Calculated properties

DFT-r2SCAN gives Sr2IrO4 (P4/mmm) (-2% (100) biaxial strain) a net magnetic moment μ of 0.0 μ_B/atom. Measurements on unstrained Sr2IrO4 (K2NiF4 type) find a saturation moment per atom of 0.02 μB (in a saturating field, weak ferromagnetism of canted antiferromagnet, isothermal magnetisation).
HISS predicts that Tl2MnSiTe4 (I-42m) has a net magnetic moment μ of 0.0 μ_B/atom.